Simulation summary

amorphous InGaZnO4, O atom (bonded to 2 In and 2 Zn; 3.37 Å from the defect) at interstitial H (charge +1; as a hydroxyl; nearest metals Zn at 2.4 Å, Zn at 2.5 Å, Zn at 2.5 Å, In at 2.7 Å and Ga at 2.9 Å) by r2SCAN (remark: such values missed their lab check; a learned potential made the glass) → NQCC C_Q for ¹⁷O 1.25 MHz, EFG asymmetry parameter η 0.85
non-crystalline In–Ga–Zn oxide with [In]:[Ga]:[Zn] = 4:2:3, O atom (bonded to 4 In; 3.72 Å from the defect) at an O vacancy holding one H (charge -1; as H on metal; the missing O was bonded to 2 In and 2 Zn; nearest metals Zn at 1.8 Å, Zn at 1.9 Å, In at 2.1 Å, In at 2.5 Å and Zn at 3.6 Å) by r2SCAN (remark: such values missed their lab check; a learned potential made the glass; it may ionize in a larger cell; metals trap two of the electrons, and in HSE06 such forms are almost never as stable as charge +1) → NQCC C_Q for ¹⁷O -1.59 MHz, EFG asymmetry parameter η 0.23
non-crystalline In–Ga–Zn oxide with [In]:[Ga]:[Zn] = 4:1:1, O atom (bonded to 2 In and 1 Ga; 3.99 Å from the defect) at an O vacancy holding one H (charge -1; as H on metal; the missing O was bonded to 2 In and 1 Ga; nearest metals In at 1.7 Å, In at 1.8 Å, In at 2.1 Å, In at 3.0 Å and In at 3.6 Å) by LAK on r²SCAN geometries (remark: such values missed their lab check; a learned potential made the glass; it may ionize in a larger cell; metals trap two of the electrons, and in HSE06 such forms are almost never as stable as charge +1) → NQCC C_Q for ¹⁷O 4.27 MHz
amorphous In-Ga-Zn oxide (In:Ga:Zn = 1:1:2), O atom (bonded to 2 In and 1 Ga; 3.29 Å from the defect) at an O vacancy (charge +2; the missing O was bonded to 1 In, 1 Ga and 2 Zn; nearest metals Zn at 2.4 Å, Zn at 2.4 Å, Ga at 2.6 Å, Zn at 3.3 Å and Ga at 3.4 Å) by HSE06 on r²SCAN geometries (remark: such values missed their lab check; a learned potential made the glass; includes a lasting rearrangement of the glass; the sign means little, as η is near 1) → NQCC C_Q for ¹⁷O 4.09 MHz